First-principles data

| Formula | Symmetry | System | Functional | Remark | Result |
|---|---|---|---|---|---|
| In1 Si1 Te3 | - | neutral In vacancy (V_In) in a sheet, cell size N_atoms = 30 | LDA | doubtful | net spin magnetisation per cell 0.000 μB; highest spin moment of any atom 0.000 μB |
| τ-Co20Al3B6 | - | Br replacing B (Br_B), substitution level 1/6 | optB88-vdW | doubtful | net spin magnetisation per cell 16.09 μB |
| fluorite calcium fluoride | - | Bi replacing Ca (Bi_Ca), substitution level 1/16 | r2SCAN | - | net spin magnetisation per cell 1 μB; highest spin moment of any atom 0.326 μB |
| monoclinic Al1 Rb6 Sb3 | P2_1/m | Si replacing Al (Si_Al), substitution level 1/4 | HSE06 | doubtful | net spin magnetisation per cell 1 μB |
| Ba2PoMnO6 | Fm-3m | neutral Mn-on-Po antisite, 40-atom cell | PBEsol | not the ground state | net spin magnetisation per cell 15 μB; highest spin moment of any atom 2.716 μB |
| cubic Cr1 F6 La1 | Fm-3m | S replacing F (S_F), substitution level 1/24 | PBEsol | - | net spin magnetisation per cell 11 μB; highest spin moment of any atom 2.481 μB |
| orthorhombic magnesium silicon nitride | Pna2_1 | Re replacing Mg (Re_Mg), 25% Re doping | MVS | - | net spin magnetisation per cell 0.997 μB |
| tetragonal Al1 Mo1 Pd6 | P4/mmm | neutral Pd vacancy (V_Pd) (next to 4 Al and 8 Pd), cell size N_atoms = 32 | LDA | doubtful: the smearing may have much effect on the result | net spin magnetisation per cell 0.001 μB; highest spin moment of any atom 0.000 μB |
| stannite Cu2CdSnSe4 | I-42m | Pd substituting for Cu, 1 in 8 | r2SCAN | doubtful | net spin magnetisation per cell 0.333 μB; highest spin moment of any atom 0.141 μB |
| molybdenum dichloride dioxide | - | N replacing O (N_O) (site 2 of 2) in a sheet, substitution level 1/8 | r2SCAN+rVV10 | - | net spin magnetisation per cell 1 μB; highest spin moment of any atom 0.400 μB |
| 2H-silicon | - | Co at a substitutional site (Co_Si), substitution level 1/36 | mBJ | doubtful | net spin magnetisation per cell 0.500 μB; highest spin moment of any atom 0.536 μB |
| RbKLi2Se2 | P4mm | Bi substituting for Se (site 2 of 2), 1 in 8 | PBEsol | - | net spin magnetisation per cell 1 μB; highest spin moment of any atom 0.348 μB |